Pt5S5Se4Te (space group P3m1), neutral Pt antisite on the Se site (site 3 of 4), 45-atom cell, from the pure elements | TM (remark: doubtful: it includes the strain energy of another functional's geometry) | formation energy: 1.12 eV
HfTiSi (space group P31m), neutral Hf vacancy, 27-atom cell, from the pure elements | r²SCAN+SOC (remark: doubtful: it includes the strain energy of another functional's geometry) | formation energy: 4.55 eV
pyrite-type palladium pernitride, neutral N self-interstitial, 48-atom cell, Pd-rich | PBEsol | formation energy: 3.96 eV
chromium diboride (space group P6_3/mmc), neutral B vacancy (site 3 of 3), 48-atom cell, B-rich | SevenNet-0 (machine-learned potential) | formation energy: 1.47 eV
Ti4N3 (space group I4/mmm), neutral N vacancy (site 1 of 2), 35-atom cell, Ti-rich | N12 (remark: doubtful: it includes the strain energy of another functional's geometry) | formation energy: 0.23 eV
Ga4TeSe3 (space group Pmn2_1), neutral Te vacancy, 32-atom cell, from the pure elements | SevenNet-0+D3(BJ) (machine-learned potential) | formation energy: 1.86 eV
La4Ir3Cu (space group Pmm2), neutral La antisite on the Ir site (site 1 of 3), 32-atom cell, from the pure elements | HSE06 (remark: doubtful: it includes the strain energy of another functional's geometry) | formation energy: 1.44 eV
Mg14NiSn (space group P-6m2), neutral Ni antisite on the Mg site (next to 10 Mg, 1 Ni and 1 Sn), 32-atom cell, from the pure elements | PBEsol | formation energy: 0.41 eV
HgZnTe2 (space group P1), neutral Te vacancy (site 2 of 6), 24-atom cell, from the pure elements | MACE-MPA-0 (machine-learned potential) | formation energy: 1.26 eV
LuNi4Cd (space group F-43m), neutral Ni vacancy, 24-atom cell, from the pure elements | LDA (remark: doubtful: it includes the strain energy of another functional's geometry) | formation energy: 1.87 eV
SrCa3Pt (space group Pm-3m), neutral Sr-on-Pt antisite, 40-atom cell, from the pure elements | r2SCAN | formation energy: 4.80 eV
Co2Pd3Ni3 (space group Cm), neutral Ni antisite on the Pd site (next to 4 Co, 5 Ni and 3 Pd), 24-atom cell, from the pure elements | HSE06 (remark: doubtful: it includes the strain energy of another functional's geometry) | formation energy: -0.02 eV
Pd2ZnIn (space group Fm-3m), neutral Zn vacancy, 32-atom cell, from the pure elements | r²SCAN+SOC | formation energy: 1.26 eV
NiCu6Zn (space group P4/mmm), neutral H interstitial, 32-atom cell, from the pure elements | BLYP (remark: doubtful: it includes the strain energy of another functional's geometry) | formation energy: 0.83 eV
Pb4S3Se (space group P-1), neutral Pb vacancy (next to 4 S and 2 Se), 32-atom cell, from the pure elements | r2SCAN (remark: doubtful) | formation energy: 2.38 eV
In5Ga3Te2Se6 (space group P3m1), neutral Ga antisite on the In site (site 5 of 5), 48-atom cell, from the pure elements | LDA (remark: doubtful: it includes the strain energy of another functional's geometry) | formation energy: 0.00 eV
K3TiNb2O9 (space group P-3m1), neutral O vacancy (next to 2 Nb), 30-atom cell, from the pure elements | mBEEF (remark: doubtful: it includes the strain energy of another functional's geometry) | formation energy: -0.34 eV
TlSbTeO6 (space group P312), neutral O vacancy, 27-atom cell, from the pure elements | SevenNet-0 (machine-learned potential) | formation energy: 2.34 eV
KBaVF6 (space group P3m1), neutral K self-interstitial, 27-atom cell, from the pure elements | PBEsol | formation energy: 1.63 eV
WMo3Cu2Al10 (space group Cmmm), neutral W antisite on the Mo site (next to 12 Al), 32-atom cell, from the pure elements | r2SCAN | formation energy: 0.59 eV
CdSnBi2 (space group I-42d), neutral Sn vacancy, 32-atom cell, from the pure elements | HSE06 (remark: doubtful: it includes the strain energy of another functional's geometry) | formation energy: 2.04 eV
K3CuC4N4 (space group R3c), neutral N antisite on the C site (3-fold site), 24-atom cell, from the pure elements | r²SCAN+rVV10 | formation energy: 1.02 eV
Ga6Al2N5P3 (space group Cm), neutral Ga interstitial, 32-atom cell, from the pure elements | BEEF-vdW (remark: doubtful: it includes the strain energy of another functional's geometry) | formation energy: 4.68 eV
BaSrSiO4 (space group P2_1/m), neutral O vacancy (site 1 of 3), 28-atom cell, from the pure elements | r2SCAN | formation energy: 6.13 eV
Ba3MgAg3 (space group P-1), neutral Mg vacancy, 28-atom cell, from the pure elements | r²SCAN+SOC (remark: doubtful: it includes the strain energy of another functional's geometry) | formation energy: 0.66 eV
SrAgAl6 (space group P4/mmm), neutral Al vacancy (5-fold site), 32-atom cell, from the pure elements | PBEsol | formation energy: 1.09 eV
Mg2Rh4SnGe (space group P4/mmm), neutral O in an interstitial position, 32-atom cell, from the pure elements | HSE06 (remark: doubtful: it includes the strain energy of another functional's geometry) | formation energy: 0.08 eV
GaAl6N3P4 (space group R3m), neutral Al vacancy (site 1 of 6), 42-atom cell, from the pure elements | PBEsol | formation energy: 3.68 eV
Hf2MoFe3 (space group R-3m), neutral Hf antisite on the Fe site, 24-atom cell, from the pure elements | PBEsol (remark: not the ground state) | formation energy: 1.48 eV
Ba4ZnAl (space group P4/mmm), neutral Ba self-interstitial, 24-atom cell, from the pure elements | TM (remark: doubtful: it includes the strain energy of another functional's geometry) | formation energy: 0.90 eV
Hf2GaC (space group R-3m), neutral C vacancy, 28-atom cell, from the pure elements | r2SCAN | formation energy: 3.51 eV
Ti3Pt4Si4 (space group C2/m), neutral Pt vacancy, 33-atom cell, from the pure elements | HSE06 (remark: doubtful: it includes the strain energy of another functional's geometry) | formation energy: 2.62 eV